Calculated properties

r2SCAN gives Ba2CuMgSb2F14 (P-1) a distance to the next valence band of its spin of 0.16 eV and a distance to the valence top of the other spin of 0.16 eV.